Computed values

1. Ti6PtSn [Pm-3], Zn substituting for Pt, 1 in 4: MACE-MPA-0 (machine-learned potential) substitution energy E_sub 2.42 eV
2. In2Ga2BAs5 [I-4m2], Bi substituting for As (next to 4 Ga), 1 in 25: DFT-PBEsol substitution energy E_sub 1.16 eV
3. monoclinic NbWS4 [Cm], substitutional vanadium impurity at the Nb site (site 1 of 2), on 1 of 6 sublattice sites: MACE-MPA-0 (machine-learned potential) (remark: doubtful: it includes the strain energy of another functional's geometry) substitution energy E_sub 0.26 eV
4. cubic MoCr4Pt [F-43m], substitutional Mn impurity at the Cr site, on 1 of 16 sublattice sites: DFT-HSE06 (remark: doubtful: the cell isn't fully relaxed) substitution energy E_sub 0.51 eV